Simulation summary

Sr4Mg3Ag, (110) film, about 11 Å thick (on the ordered crystal's own axes), with Ca for the outermost Sr
functional: r²SCAN
DOS within ~0.2 eV of EF: 0.870 states/eV per atom

cubic AlIrSc2 in Fm-3m, No. 225, Hf_Sc, 1-in-16 replacement
functional: HSE
substitutional energy: 0.36 eV

monoclinic Sn3Nb2S6Se4 in Cm, No. 8, atomically thin sheet, 1L
functional: rVV10
VBM depth below vacuum: 5.80 eV

tetragonal Au2VNb2 (001) in I4/mmm, No. 139, 7.6-Å-thick slab
functional: r²SCAN+SOC
workfunction: 4.86 eV

triclinic lanthanum pyrosilicate in P1, No. 1, N_O (site 11 of 14), 1-in-28 replacement
functional: r²SCAN
unit-cell parameter a: 6.791 Å
unit cell dimension b: 6.960 Å
lattice constant c: 7.023 Å
mean separation between the doped site and its nearest neighbour (NN): 1.692 Å
atomic volume change ΔΩ/Ω0: 0.717 %

monoclinic Zn2Y3Si4 in C2/m, No. 12, Y_Zn^{0}, 27-atom host supercell
functional: HSE
DOS within ~0.4 eV of EF: 0.280 states/eV per atom

tetragonal Zn2Cu9Ge in P4/mmm, No. 123, Cd_Zn, 1-in-8 replacement
functional: SG4
remark: doubtful: it includes the strain energy of another functional's geometry
substitutional energy: 0.64 eV

cubic ordered Cs0.75K0.25Au in Im-3m, No. 229
functional: MS2
remark: doubtful: the gap is so narrow that the bands may be inverted
hole effective mass (harmonic mean over directions): 0.160 mₑ